compound	space group	system	observed	functional	result
rock-salt RbH	Fm3̄m, cubic	-	density = 2.6 g/cm³ (rock salt, direct determination), a = 6.05 Å (rock salt)	PBEsol	calculated density 2.759 g/cm^3; mean nearest-neighbor separation 2.963 Å; lattice parameter along the a axis 5.927 Å; average nearest-neighbor distance at the 6-coordinate Rb site 2.963 Å
Ag	-	-	density = 10.5 g/cm³ (pure), a = 4.08 Å (cubic, 300 K)	PBEsol	calculated density 10.77 g/cm^3; mean nearest-neighbor separation 2.866 Å; lattice parameter along the a axis 4.053 Å; average nearest-neighbor distance at the 12-coordinate Ag site 2.866 Å
rock-salt MgSe	Fm-3m	+3% uniaxial strain along [110]	unstrained MgSe (rock salt, Fm-3m): density = 4.2 g/cm³	PBEsol	calculated density 4.170 g/cm^3; mean nearest-neighbor separation 2.707 Å; minimum first-shell distance around Se 2.707 Å; longest Se–neighbour distance in the first coordination sphere 2.757 Å; average transverse strain -0.658 %
L12 ScPt₃	Pm3̄m, cubic	uniaxial strain ε = +4.5% along [001]	-	PBEsol	calculated density 16.67 g/cm^3; mean nearest-neighbor separation 2.757 Å; minimum first-shell distance around Pt 2.757 Å; longest Pt–neighbour distance in the first coordination sphere 2.840 Å; average transverse strain -1.365 %
NbRuPtTi	P4mm	-	-	PBEsol	calculated density 11.90 g/cm^3; mean nearest-neighbor separation 2.640 Å; lattice parameter along the a axis 2.923 Å; lattice parameter c 7.134 Å; average nearest-neighbor distance at the 12-coordinate Ti site 2.723 Å
CdZnS2	P63mc	-	-	PBEsol	calculated density 4.582 g/cm^3; mean nearest-neighbor separation 2.371 Å; lattice parameter along the a axis 3.941 Å; average nearest-neighbor distance at the 4-coordinate Cd site 2.492 Å
tetragonal TiMo₃	P4/mmm, tetragonal	-	-	PBEsol	calculated density 9.155 g/cm^3; mean nearest-neighbor separation 2.704 Å; lattice parameter along the a axis 4.415 Å; lattice parameter c 3.123 Å; average nearest-neighbor distance at the 8-coordinate Ti site 2.704 Å
tetragonal VRuN	P4/nmm, tetragonal	-	-	PBEsol	calculated density 8.951 g/cm^3; mean nearest-neighbor separation 1.999 Å; lattice parameter along the a axis 2.818 Å; lattice parameter c 7.757 Å; average nearest-neighbor distance at the 5-coordinate V site 2.019 Å
tetragonal ordered Sn₀.₅Si₀.₅O₂	I4̄, tetragonal	-	-	r²SCAN	calculated density 3.263 g/cm^3; mean nearest-neighbor separation 1.677 Å; lattice parameter along the a axis 5.251 Å; lattice parameter c 7.780 Å; average nearest-neighbor distance at the 4-coordinate Sn site 1.936 Å
tetragonal BAlN₂	P4̄m2, tetragonal	-	-	PBEsol	calculated density 3.388 g/cm^3; mean nearest-neighbor separation 1.693 Å; lattice parameter along the a axis 2.795 Å; lattice parameter c 4.128 Å; average nearest-neighbor distance at the 4-coordinate B site 1.642 Å
ScInN2	P4/mmm	-	-	PBEsol	calculated density 6.529 g/cm^3; mean nearest-neighbor separation 2.277 Å; average distance between Sc and its 6 nearest neighbours 2.286 Å; average distance between In and its 6 nearest neighbours 2.286 Å
hexagonal TaMo₂N₃	P6̄2m, hexagonal	-	-	PBEsol	calculated density 11.31 g/cm^3; mean nearest-neighbor separation 2.180 Å; lattice parameter along the a axis 4.982 Å; lattice parameter c 2.834 Å; average nearest-neighbor distance at the 6-coordinate Mo site 2.186 Å
alpha-Sn	-	ε_biax = +0.8% in the (110) plane	unstrained Sn (grey, diamond, Fd-3m): density = 5.75 g/cm³ (298 K)	r²SCAN	calculated density 5.505 g/cm^3; mean nearest-neighbor separation 2.850 Å; minimum first-shell distance around Sn 2.850 Å; longest Sn–neighbour distance in the first coordination sphere 2.859 Å; strain perpendicular to the (110) plane -0.501 %
Ni3Sn2Te2	R-3m	-	-	PBEsol	calculated density 8.520 g/cm^3; mean nearest-neighbor separation 2.567 Å; lattice parameter along the a axis 5.473 Å; lattice parameter c 15.07 Å; average nearest-neighbor distance at the 3-coordinate Te site 2.453 Å
HgAl2Te4	I-4	-	density = 5.7 g/cm³, a = 5.992, c = 12.09 Å (chalcopyrite type, tetragonal)	PBEsol	calculated density 5.728 g/cm^3; mean nearest-neighbor separation 2.663 Å; lattice parameter along the a axis 6.129 Å; lattice parameter c 11.80 Å; average nearest-neighbor distance at the 4-coordinate Al site 2.639 Å
trigonal CdMg₂N₂	P3̄m1, trigonal	-	-	r²SCAN	calculated density 4.973 g/cm^3; mean nearest-neighbor separation 2.180 Å; lattice parameter along the a axis 3.515 Å; lattice parameter c 5.901 Å; average nearest-neighbor distance at the 6-coordinate Cd site 2.583 Å